Calculated properties

calcium cobalt germanide (CaCoGe₂) (Cmcm, No. 63)
functional: r2SCAN meta-GGA
elastic stiffness constant C11: 181 GPa
elastic stiffness constant C12: 40.8 GPa
elastic stiffness constant C13: 91.6 GPa
elastic stiffness constant C22: 99.2 GPa
elastic stiffness constant C23: 35.5 GPa
elastic stiffness constant C33: 141 GPa

Y-Zn compound Y₄Zn (C2/m, No. 12)
functional: r2SCAN meta-GGA
elastic stiffness constant C46: -0.6 GPa

Sr2TmRuO6 (P21/c)
functional: r2SCAN meta-GGA
elastic stiffness constant C46: 3.3 GPa

Sr4Pt3P (Pmm2)
functional: r2SCAN meta-GGA
elastic stiffness constant C44: 27.7 GPa
elastic stiffness constant C55: 24.6 GPa
elastic stiffness constant C66: 22.7 GPa

LuOsB2 (Pnma)
functional: r2SCAN meta-GGA
elastic stiffness constant C11: 397 GPa
elastic stiffness constant C12: 90.9 GPa
elastic stiffness constant C13: 146 GPa
elastic stiffness constant C22: 458 GPa
elastic stiffness constant C23: 176 GPa
elastic stiffness constant C33: 397 GPa

barium copper phosphide (BaCu₂P₄) (Fddd, No. 70)
functional: r2SCAN meta-GGA
elastic stiffness constant C44: 39.2 GPa
elastic stiffness constant C55: 58.5 GPa
elastic stiffness constant C66: 37.0 GPa

C₁₂H₁₁N₃OS (P1̄, No. 2)
functional: r2SCAN+rVV10
elastic stiffness constant C45: -0.6 GPa
elastic stiffness constant C46: -2.2 GPa
elastic stiffness constant C56: -2.0 GPa

Ca-Mg-Zn-Bi compound Ca₂MgZnBi₄ (I4̄m2, No. 119)
functional: r2SCAN+rVV10
elastic stiffness constant C11: 93.5 GPa
elastic stiffness constant C12: 34.5 GPa
elastic stiffness constant C13: 17.7 GPa
elastic stiffness constant C33: 53.3 GPa
elastic stiffness constant C44: 20.8 GPa
elastic stiffness constant C66: 34.0 GPa